Crystal & Symmetry & System & Functional & Result \\
\hline
Al3PSe3 & Cm & - & hybrid DFT (HSE06) & E_f -0.91 eV atom⁻¹ \\
PdCl2 & C2/m & - & DFT (r2SCAN) & net magnetic moment μ 0.00 μB per atom \\
tetragonal lithium carbodiimide (Li2CN2) & No. 136 & - & hybrid DFT (HSE06) & theoretical minimum direct band gap 6.56 eV \\
trigonal Mg2VCl6 & No. 162 & - & r2SCAN+U+rVV10 & density 2.63 g/cm³; energy relative to the most stable decomposition products 0 meV atom⁻¹ \\
cubic Ca3Ru4Ge4 & No. 217 & - & DFT (r2SCAN) & net magnetic moment μ 0.00 μB per atom \\
monoclinic NaYBr4 & No. 10 & - & DFT-PBE & E_f -1.79 eV atom⁻¹ \\
orthorhombic NaAlTe2 & No. 33 & - & hybrid DFT (HSE06) & atomic volume 34.7 A^3/atom \\
NiTcO3 & P-31c & element: Tc & PBEsol+U+V (U and V by linear response) & maximum local magnetic moment (PBEsol+U+V) 1.70 Bohr magnetons \\
monoclinic Cu3SeS5 & No. 8 & - & r2SCAN+rVV10 & density 4.68 g/cm³; energy relative to the most stable decomposition products 36 meV atom⁻¹; energy of cohesion 3.56 eV atom⁻¹; density of states at the Fermi level 0.43 per eV per atom \\
triclinic (H3O)Br·H2O & No. 1 & - & optB86b-vdW & net magnetic moment μ 0.00 μB per atom \\
hexagonal Al2PbAs2S & No. 186 & - & DFT (r2SCAN) & net magnetic moment μ 0.00 μB per atom \\
monoclinic Tl2ThCl6 & No. 14 & - & DFT-PBE & atomic volume 39.4 A^3/atom \\
Na3ZnMnO5 & P21 & - & DFT (r2SCAN) & E_f -1.76 eV atom⁻¹ \\
orthorhombic CsCdAsS3 & No. 40 & - & DFT (r2SCAN) & density 3.96 g/cm³; energy relative to the most stable decomposition products 44 meV atom⁻¹ \\
hexagonal NbReB & No. 189 & - & DFT (r2SCAN) & net magnetic moment μ 0.00 μB per atom \\
monoclinic PbMgOCl2 & No. 12 & - & DFT (r2SCAN) & E_f -1.89 eV atom⁻¹ \\
orthorhombic CsCu3TiS4 & No. 20 & - & hybrid DFT (HSE06) & theoretical minimum direct band gap 2.64 eV \\
CsLiBeTe2 & Cmme & - & r2SCAN+rVV10 & theoretical energy gap 2.64 eV \\
tetragonal LiIrSn4 & No. 97 & - & DFT-PBE & net magnetic moment μ 0.00 μB per atom \\
orthorhombic PdPt4Ga3 & No. 65 & - & DFT-PBE & E_f -0.57 eV atom⁻¹ \\
tetragonal Rb2MnBr4 & No. 139 & - & r2SCAN+rVV10 & density 3.85 g/cm³; energy relative to the most stable decomposition products 6 meV atom⁻¹; energy of cohesion 3.26 eV atom⁻¹ \\
orthorhombic Cs3Pd2P4 & No. 38 & - & DFT (r2SCAN) & theoretical energy gap 0.00 eV \\
orthorhombic Zr3CP & No. 63 & - & DFT (r2SCAN) & bulk modulus B 165 GPa \\
orthorhombic LiAgVO4 & No. 74 & - & DFT (r2SCAN) & net magnetic moment μ 0.00 μB per atom \\